DFT results

Calculations on ScCoIr [Imma] with r²SCAN yield a Drude plasma energy ħΩ_p of 3.79 eV, a root-mean-square Fermi velocity of 3.69 ×10⁵ m/s, a λ × ρ0 of 14.3 ×10⁻¹⁶ Ω m², a lowest plasma frequency ωp of 3.67 eV, a largest principal plasma frequency of 4.02 eV and a product of bulk resistivity and mean free path (ρ0λ) along the optimal axis of 13.5 ×10⁻¹⁶ Ω m².
Calculations on SrAg4Ga2 [Cmmm] with r²SCAN yield a Drude plasma energy ħΩ_p of 5.70 eV, a root-mean-square Fermi velocity of 8.41 ×10⁵ m/s, a λ × ρ0 of 13.4 ×10⁻¹⁶ Ω m², a lowest plasma frequency ωp of 5.41 eV, a largest principal plasma frequency of 6.03 eV and a product of bulk resistivity and mean free path (ρ0λ) along the optimal axis of 11.9 ×10⁻¹⁶ Ω m².
Calculations on Ba2Ag3Zn [Fmmm] with r²SCAN yield a Drude plasma energy ħΩ_p of 3.78 eV, a root-mean-square Fermi velocity of 4.88 ×10⁵ m/s, a λ × ρ0 of 19.0 ×10⁻¹⁶ Ω m², a lowest plasma frequency ωp of 2.93 eV, a largest principal plasma frequency of 4.36 eV and a product of bulk resistivity and mean free path (ρ0λ) along the optimal axis of 15.0 ×10⁻¹⁶ Ω m².
Calculations on Cu6Zn6In [Immm] with r²SCAN yield a Drude plasma energy ħΩ_p of 5.62 eV, a root-mean-square Fermi velocity of 9.41 ×10⁵ m/s, a λ × ρ0 of 15.5 ×10⁻¹⁶ Ω m², a lowest plasma frequency ωp of 5.05 eV, a largest principal plasma frequency of 6.09 eV and a product of bulk resistivity and mean free path (ρ0λ) along the optimal axis of 13.8 ×10⁻¹⁶ Ω m².